We ran r2SCAN+rVV10 on SiTeI (space group C2/m) and found that its electron DOS mass mde is 0.38 m_e, its 300 K effective density of conduction-band states NC is 6e+18 cm⁻³, its energy of the next conduction band above the lowest one is 0.20 eV, its effective mass of a hole (m*h) is 0.58 m_e, its valence-band density-of-states effective mass is 0.80 m_e and its valence-band effective DOS at 300 K is 1.8e+19 cm⁻³.